Calculated properties

PBEsol at r2SCAN's lattice gives the Ga_{Zn}–N_{O} complex in wurtzite zinc(II) oxide [P6_3mc] (defect charge 0, Cs point symmetry) a bond length N-Ga (at the defect) of 1.849 Å.